{"formula": "tetragonal Ag₂HgSiSe₄(100) slab", "sg": "I4̄2m", "case": "14.6 Å film", "xc": "HISS", "CBM depth below vacuum [eV]": 5.16}
{"formula": "Pt3TeS4Se", "case": "sheet", "xc": "DFT (PBEsol)", "remark": "doubtful", "CBM depth below vacuum [eV]": 3.99}
{"formula": "orthorhombic cadmium telluride CdTe(010) slab", "sg": "Pbca", "case": "13.8 Å film", "xc": "HISS+SOC", "CBM depth below vacuum [eV]": 3.64, "measured": "CdTe (zinc blende, F-43m): electron affinity 4.28 eV (300 K)"}
{"formula": "protactinium chloride PaCl₄", "case": "(001) film, about 8 Å thick, with I for the outermost Cl", "xc": "HISS", "CBM depth below vacuum [eV]": 3.94}
{"formula": "monoclinic lithium chromium bromide LiCrBr₄", "sg": "P2/m", "case": "sheet, 3 layers", "xc": "r2SCAN meta-GGA", "CBM depth below vacuum [eV]": 5.38}
{"formula": "orthorhombic cesium lithium antimonide CsLi₂Sb(100) slab", "sg": "Pmmn", "case": "4.8 Å film", "xc": "r2SCAN+SOC", "CBM depth below vacuum [eV]": 1.52}
{"formula": "rhombohedral Mg₂Cd₃STe₄(112̄0) slab", "sg": "R3m", "case": "8.9 Å film", "xc": "rSCAN", "CBM depth below vacuum [eV]": 3.60}
{"formula": "cubic FeSeS(001) slab", "sg": "P2₁3", "case": "13.8 Å film", "xc": "HSE06 hybrid DFT", "CBM depth below vacuum [eV]": 3.55}